Calculated properties

Crystal; Symmetry; System; Functional; Remark; Change in relaxed work of separation per B atom (bulk-to-surface segregation energy, negative if embrittling) [eV]; Relative shift of the relaxed separation work from the pure-crystal value [%]; Ideal work of separation to form two relaxed surfaces [J m-2]
tetragonal MoSi2; I4/mmm, No. 139; (001) cleavage through a layer of substitutional B on Si sites, C11b structure, 2.44 B per nm² or 1 per 4 primitive cells of the plane, neutral cell, cut between atomic planes 1.33 Å apart, with Si outermost on both sides; RPBE on rescaled r²SCAN geometries; "not checked against measurements; may be of another magnetic state"; -1.07; -9.4; 3.94